DFT results

Ti2RhSi2 [P4/mbm], (100) surface, 9.1 Å film by optB86b-vdW => DOS near EF (about ±0.2 eV) 0.614 states/eV per atom
La₃P₂ [R3̄m] by r²SCAN+SOC => DOS near EF (about ±0.2 eV) 0.901 states/eV per atom
Ta4Nb4Mo, (110) film, about 14 Å thick (on the ordered crystal's own axes), with V for the outermost Nb by HSE06 => DOS near EF (about ±0.2 eV) 1.072 states/eV per atom
ScZrN₂ (110) surface [P4/mmm], 9.0 Å thick by LDA => DOS near EF (about ±0.2 eV) 0.193 states/eV per atom
KNa₂ (101̄0) surface [P6₃/mmc], 6.3 Å thick by HSE06 => DOS near EF (about ±0.2 eV) 0.574 states/eV per atom
Sr₂Mn₃As₂O₂ (100) surface [I4/mmm], 5.8 Å thick by PBEsol => DOS near EF (about ±0.2 eV) 0.541 states/eV per atom, spin polarization around the Fermi energy -44.68 %, largest single-site spin moment (m_max) 3.636 μ_B
NbWSi₂C₄ (112̄0) surface [P3m1], 6.3 Å thick by r²SCAN+SOC => DOS near EF (about ±0.2 eV) 0.173 states/eV per atom
ScPt₂Si (110) surface [Cmcm], 3.4 Å thick by PBEsol (remark: doubtful) => DOS near EF (about ±0.2 eV) 0.443 states/eV per atom
MnAl₅ (101̄0) surface [P6₃22], 8.2 Å thick by r²SCAN (remark: doubtful) => DOS near EF (about ±0.2 eV) 0.553 states/eV per atom
Ni₂CuIn₂ [P3m1] by PBEsol => DOS near EF (about ±0.2 eV) 0.576 states/eV per atom, modulus of rigidity (Hill average) 38.69 GPa, VRH Young's modulus 105.0 GPa, elastic stiffness coefficient c11 184.7 GPa, elastic stiffness coefficient c12 114.0 GPa, elastic stiffness coefficient c13 66.77 GPa
elemental selenium (100) surface [Cmcm], 12.4 Å thick by HSEsol (remark: doubtful) => DOS near EF (about ±0.2 eV) 0.190 states/eV per atom
Zr₃Sn, (001) slab, ~10 Å thick, outermost Sn replaced by Pb by HSE06 => DOS near EF (about ±0.2 eV) 0.840 states/eV per atom